Calculated properties

PET-OMat-S (machine-learned potential) gives a (110) slab of LaPtAs (I41md) (8.9 Å film) a surface energy of 0.85 J/m2.
LDA predicts that a neutral S interstitial in NbW3S7Se (Cm) (24-atom cell, from the pure elements) (remark: doubtful: it includes the strain energy of another functional's geometry) has a formation energy of 1.76 eV.
HSE06 gives a (100) slab of CdHg2SeTe2 (Imm2) (9.0 Å film) an ionization energy of 5.57 eV.
CAM-B3LYP predicts that a neutral Sb-site vacancy in full-Heusler Ba2AuSb (32-atom cell) has a largest spin moment on one atom of 0.019 μB.